Computed values

[r2SCAN+rVV10] rhombohedral LiMoIn26P26 (#160): volume = 25 Å³/atom
[DFT-r2SCAN] orthorhombic SnTe (#62): density = 6.19 g/cm³, energy above competing phases = 25 meV/atom, cohesive energy = 3.00 eV/atom; vs expt.: SnTe (Fm-3m): cohesive energy 568 kJ/mol (heats of formation); SnTe (NaCl structure, Fm-3m): density 6.51 g/cm³
[DFT-r2SCAN] orthorhombic LiAu2 (#63): bulk modulus = 98 GPa
[r2SCAN+rVV10] triclinic K7In7Al2S16 (#1): density = 3.19 g/cm³, energy above competing phases = 18 meV/atom, cohesive energy = 3.73 eV/atom
[r2SCANh] triclinic Sr16Ca7NiTiW7O48 (#1): density = 5.86 g/cm³, energy above competing phases = 33 meV/atom
[DFT-r2SCAN] hexagonal Pr4Ru3Rh12Hg9B8 (#189): density = 11.30 g/cm³, energy above competing phases = 29 meV/atom, states at Fermi level = 0.40 per eV per atom
[derived from HSE06, and from a hydrogen-like model (on r2SCAN+rVV10's band mass), and from the study of a defect (r2SCAN+rVV10, against HSE06's band edges)] orthorhombic Ag2TiS3 (#64), Cl replacing S: formation energy of the ionised donor at the conduction-band bottom = 0.71 eV
[DFT-HSE06] LaB5C3NH3 (Cm): calculated band gap = 1.2 eV
[DFT-r2SCAN] tetragonal Ru2AlSi (#123): shear modulus = 135 GPa, Young's modulus = 344 GPa
[DFT-r2SCAN] tetragonal Ag2MgGeS4 (211) surface (#82): surface energy = 0.5 J/m2
[DFT-r2SCAN] tetragonal ZrRh2SnSb2 (001) surface (#115) (remark: on (001), next to Rh): barrier to splitting adsorbed H2 in r2SCAN = 0.26 eV, energy of H2's fragments side by side in r2SCAN = -0.21 eV, transition-state energy for splitting H2 in r2SCAN = -0.20 eV
[DFT-r2SCAN] triclinic LiCu15InB15S32 (110) surface (#1): surface energy = 0.3 J/m2
[r2SCAN+rVV10] rhombohedral Pb2BiTe4 (#166): energy of formation = -0.3 eV/atom
[DFT-r2SCAN] cubic Sc6Pd7Al17 (#225): net moment = 0.0 μB/atom
[r2SCAN+rVV10] trigonal LiSc2PSe2 (#164): shear modulus = 43 GPa, Young's modulus = 106 GPa
[DFT-r2SCAN] Y5HfN6 (C2/m): volume = 14 Å³/atom
[r2SCAN+rVV10] In23SnGeBi23 (Pm): bulk modulus = 36 GPa
[DFT-r2SCAN] triclinic Na3Li12MgV15SiO48 (#1), no spin: volume = 12 Å³/atom
[DFT-r2SCAN] monoclinic Mg2FeTi3N6 (#11): net moment = 0.0 μB/atom
[DFT-r2SCAN] monoclinic NdCuO3 (#12) (remark: 4f moments left out): net moment = 0.0 μB/atom
[DFT-PBEsol] Hg2Nb2O7 (Fd-3m): calculated least direct gap = 0.99 eV
[r2SCAN+rVV10] trigonal TlBiGeTe3 (#164): energy of formation = -0.2 eV/atom
[DFT-r2SCAN] monoclinic RbAgHfTe2S (21-1) surface (#11): surface energy = 0.3 J/m2
[DFT-HSE06] NaLiGd2Si4N8 (Pca21): energy of formation = -1.2 eV/atom
[DFT-r2SCAN] tetragonal TiNiCu2 (111) surface (#139), no spin: surface energy = 2.1 J/m2
[DFT-r2SCAN] tetragonal Li2Ba2Sr2Sc2HfO8Te2 (#139): calculated band gap = 2.8 eV
[DFT-r2SCAN] LaY2SiO5N (Cmc21): density = 5.29 g/cm³, energy above competing phases = 51 meV/atom, cohesive energy = 6.89 eV/atom
[DFT-r2SCAN] rhombohedral Mn4Si3P (#146): largest atomic moment = 2.04 μB, magnetisation = 0.90 T, size of the spin polarisation at Fermi level = 55 %, lead of parallel spins over the best other order = 41 meV per magnetic atom
[r2SCAN+rVV10] monoclinic ZnH(OH) (#4): net moment = 0.0 μB/atom
[DFT-r2SCAN] monoclinic Cu5In2Al3O10 (#12): volume = 11 Å³/atom
[DFT-r2SCAN] tetragonal Ba3SnS5 (#140): energy of formation = -1.8 eV/atom
[DFT-r2SCAN] tetragonal SrTiO3 (I4/mcm), (310) surface: surface energy = 1.2 J/m2